Computed values

1. tetragonal SrAuIn<sub>2</sub>Ge in I4mm: MS2 calculated energy band gap 0.00 eV
2. trigonal MgScZr in P3m1: HSE06 hybrid DFT calculated energy band gap 0.00 eV
3. Ga7AlS8 in P3m1, +0.5% uniaxial strain along [11-20]: r2SCAN+D3(BJ) calculated energy band gap 1.67 eV
4. tetragonal LaPt<sub>3</sub>Ga<sub>4</sub> in P4/mmm: GGA-PBEsol calculated energy band gap 0.00 eV
5. ZnGeO3 in R32: HSE06 hybrid DFT calculated energy band gap 3.63 eV
6. trigonal ordered Cd<sub>0.375</sub>Zn<sub>0.625</sub>S in P3m1: HSE06 hybrid DFT calculated energy band gap 2.47 eV
7. hexagonal LiBaAs in P6<sub>3</sub>/mmc: HSE06 hybrid DFT calculated energy band gap 1.57 eV
8. PtAuIn in Imma: r2SCAN meta-GGA calculated energy band gap 0.00 eV